According to PET-OMat-S (machine-learned potential), WNi$_{8}$(001) (I4/mmm) (3.5 Å film) has a surface energy per unit area of 2.5 J m⁻².

According to DFT (PBEsol), Hf$_{3}$Ni$_{2}$Si$_{4}$ (C2/m) has a density of states N(E) averaged over approximately E$_{F}$ ± 0.4 eV of 0.360 states/eV per atom.

At the DFT (PBEsol) level, InGa$_{5}$As$_{6}$ (P$\bar{4}$m2) shows a cell parameter a of 4.051 Å and a length of lattice vector c of 17.20 Å.

At the MACE-MPA-0 (machine-learned potential) level, a Mn substitutional on Ni (site 3 of 3) in La$_{2}$Ni$_{3}$P$_{4}$ (P$\bar{4}$m2) (1 in 12) shows a substitution energy of 1.1 eV.

At the HSE06 hybrid DFT level, RhCu$_{3}$Ga$_{3}$(0001) (P6$_{3}$/m) (4.1 Å film) shows a density of states N(E) averaged over approximately E$_{F}$ ± 0.2 eV of 0.640 states/eV per atom.

At the DFT (PBEsol) level, PtNi2B (Cmcm) shows a volume per atom of 10 Å³ per atom.

At the PET-OMAD-S (machine-learned potential) level, BaAgZn$_{2}$(11$\bar{2}$0) (R3m) (4.5 Å film) shows a surface energy per unit area of 0.7 J m⁻².

According to HSE06 hybrid DFT, Re substituting for Sr (8-fold site) in SrHfO3 (Cmcm) (1 in 8) (remark: doubtful: the cell's symmetry or starting geometry may have kept it from a lower structure) has a substitution energy of 9.0 eV.

According to HSE06 hybrid DFT, Pd$_{2}$NiF$_{8}$(100) (C2/m) (8.9 Å film) (remark: not the ground state; doubtful) has a calculated band gap of 0.4 eV.

According to r2SCAN meta-GGA, the (101) surface of MgTi2Ga2 (P4/mbm) (9.2 Å film) has a surface energy per unit area of 1.9 J m⁻².

According to MACE-MPA-0 (machine-learned potential), Ba$_{3}$Pt$_{7}$Ga$_{2}$ (C2/m) (remark: without LO-TO splitting) has a highest Γ-point phonon frequency of 224 1/cm.

At the HSE06 hybrid DFT level, BaSr$_{3}$Rh$_{2}$H$_{10}$ (Pmm2) shows a crystallographic density D$_{x}$ of 4.450 g cm⁻³, a mean nearest-neighbour (NN) spacing of 1.945 Å, a cell parameter a of 5.358 Å, a lattice constant b of 5.464 Å, a length of lattice vector c of 7.852 Å and a mean bond length at the Sr site for 10-fold coordination of 2.726 Å.

At the DFT (PBEsol) level, PdSe (P4$_{2}$/m) shows a density of states N(E) averaged over approximately E$_{F}$ ± 0.4 eV of 0.371 states/eV per atom.

According to r2SCAN meta-GGA, a Ta substitutional on Hf (9-fold site) in Hf$_{3}$CuGa$_{3}$ (C2/m) (1 in 18) has a substitution energy of 0.9 eV.

At the HSE06 hybrid DFT level, the neutral Hg vacancy in BaSrHgSn (F$\bar{4}$3m) (32-atom cell) shows a calculated widest DOS gap near the Fermi level E$_{F}$ of 0.543 eV and a calculated highest occupied to lowest unoccupied eigenvalue gap of 0.543 eV.

At the DFT (PBEsol) level, Ti$_{4}$TaCo$_{5}$ (P4/mmm) shows a volume per atom of 13 Å³ per atom.